DFT results

RPBE at r²SCAN's lattice gives the aluminum-boron pair (Al_Mg–B_Mg) in MgO (Fm-3m, No. 225) (Cs-symmetric defect, net charge +2) a ⟨d(B–O)⟩ (defect B, 3 neighbors, 78-site cell, 1 k-point) of 1.417 Å and a ⟨d(Al–O)⟩ (defect Al, 4 neighbors, 78-site cell, 1 k-point) of 1.955 Å.